{"formula": "Cd1 Hg1 S2", "sg": "I-42d, no. 122", "case": "Ga atom occupying a Cd lattice site, 1 in 8", "xc": "DFT-LDA", "remark": "doubtful: it includes the strain energy of another functional's geometry", "substitutional energy [eV]": 0.16}
{"formula": "Ba2 Fe1 La1 O6", "sg": "Fm-3m, no. 225", "case": "K atom occupying a Ba lattice site, 1 in 8", "xc": "r²SCANh", "remark": "not the ground state", "computed widest band gap in the vicinity of the Fermi level [eV]": 1.839, "computed E_LUMO − E_HOMO [eV]": 0.000, "total spin moment ms of the cell [μB]": 13, "maximum local spin moment [μB]": 2.667}
{"formula": "Mn5Si3-type Y5Si3", "case": "K atom occupying an Y lattice site (15-fold site), 1 in 20", "xc": "r²SCAN+SOC", "average DOS within approximately ±0.4 eV of the Fermi level [states/eV per atom]": 0.568}
{"formula": "MgSiO3 post-perovskite", "sg": "Cmcm", "case": "Ag substituting for Si, 1 in 6", "xc": "HSE06 hybrid DFT", "remark": "doubtful: it includes the strain energy of another functional's geometry", "substitutional energy [eV]": 11.50}
{"formula": "Au1 La1 N1 (100)", "sg": "P4/nmm, no. 129", "case": "7.3 Å film", "xc": "DFT (PBEsol)", "E_vac − EF [eV]": 3.07}
{"formula": "Sc5ZrRu6", "sg": "C2/m", "case": "Ti substituting for Sc (site 3 of 3), 1 in 10", "xc": "r²SCAN+SOC", "remark": "doubtful: it includes the strain energy of another functional's geometry", "substitutional energy [eV]": -0.47}
{"formula": "Nb1 Ni1 Si2", "sg": "P4/nmm, no. 129", "xc": "HSE06 hybrid DFT", "computed band-gap energy [eV]": 0.00}
{"formula": "Ag3 Ge1 Mg4 (11-20)", "sg": "R-3m, no. 166", "case": "9.3 Å film", "xc": "r2SCAN meta-GGA", "average nearest-neighbor distance [angstrom]": 2.813, "vertical distance between the film's topmost and bottommost nuclei [angstrom]": 7.236, "shortest interatomic distance [angstrom]": 2.774}
{"formula": "Ag4 Al1 Au2 Cu2", "sg": "Cm, no. 8", "xc": "HSE06 hybrid DFT", "E_f [eV per atom]": -0.07}
{"formula": "Ag1 Al3 Cu1 Sc1", "sg": "P6_3/mmc, no. 194", "xc": "r2SCAN meta-GGA", "E_f [eV per atom]": -0.29}
{"formula": "TlSe-type InGaSe2", "sg": "I4/mcm", "xc": "HISS", "computed band-gap energy [eV]": 0.00}
{"formula": "At3 In1", "sg": "C2/m, no. 12", "case": "2D sheet, 1 layer", "xc": "r²SCAN+D3(BJ)", "average electron effective mass [m₀]": 0.97}